{"formula": "rhombohedral Li2MgCdN2", "sg": "R3m", "xc": "PBEsol on HSE06 bands + SOC", "isotropically averaged electron mobility μe at 300 K [cm2/V·s]": 728.2, "electron mobility perpendicular to the c axis at 300 K [cm2/V·s]": 707.5, "electron mobility along the c axis at 300 K [cm2/V·s]": 769.5, "μh (300 K, directional average) [cm2/V·s]": 30.00, "300 K ab-plane hole mobility μh [cm2/V·s]": 40.59, "μh (∥ c, 300 K) [cm2/V·s]": 8.837}
{"formula": "tetragonal Ga2AlNP2", "sg": "I-4m2", "case": "(001) plane strained biaxially by -2.4%", "xc": "PBEsol on HSE06 bands + SOC", "isotropically averaged electron mobility μe at 300 K [cm2/V·s]": 1034, "300 K electron mobility averaged within the strain plane [cm2/V·s]": 976.2, "out-of-plane electron mobility at 300 K under in-plane strain [cm2/V·s]": 1149, "μh (300 K, directional average) [cm2/V·s]": 129.6, "average hole mobility in the strained plane at 300 K [cm2/V·s]": 152.9, "hole drift mobility perpendicular to the plane of strain (T = 300 K) [cm2/V·s]": 83.03}
{"formula": "orthorhombic Al2Se3", "sg": "Imm2", "xc": "PBEsol on HSE06 bands + SOC", "isotropically averaged electron mobility μe at 300 K [cm2/V·s]": 157.2, "μh (300 K, directional average) [cm2/V·s]": 19.20}
{"formula": "B1 AlN", "case": "sheared by +1.2% between the [110] and [001] axes", "observed": "unstrained AlN (P63mc): electron mobility 426 cm²/(V s); unstrained AlN (wurtzite, P63mc): hole mobility 14 cm²/(V s) (highest value)", "xc": "PBEsol on HSE06 bands + SOC", "isotropically averaged electron mobility μe at 300 K [cm2/V·s]": 716.6, "μh (300 K, directional average) [cm2/V·s]": 128.4}